Simulation summary

Q: What does r²SCAN give for the point defect N_i in zinc blende SiC (3C polytype, charge 0, C2v symmetry, local vibrational mode: the highest of 4, mainly a stretch of C-N)?
A: The share of the mode's kinetic energy (on a C 1.39 Å from the defect's N) is 0.53, the share of the mode's kinetic energy (on the defect's N) is 0.46 and the angle of the motion from a ⟨100⟩ direction (for the defect's N) is 2 degrees.

Task: estimate the r²SCAN result for Mg on In's site next to P on In's site in zinc-blende InP (F-43m) (charge -1, C1 symmetry, local vibrational mode: the 7th highest of 14 found about its light atoms, mostly of atoms other than the defect's P and Mg, in a phonon gap) (remark: further local modes may be missing).
Answer: share of the mode's kinetic energy (on a P 2.23 Å from the defect's P) 0.30, share of the mode's kinetic energy (on a P 2.28 Å from the defect's P) 0.26, share of the mode's kinetic energy (on a P 2.26 Å from the defect's P) 0.06, share of the mode's kinetic energy (on a P 2.56 Å from the defect's Mg) 0.05, share of the mode's kinetic energy (on a P 2.51 Å from the defect's Mg, the higher in share of 2 such) 0.04 and share of the mode's kinetic energy (on a P 2.51 Å from the defect's Mg, the lower in share of 2 such) 0.04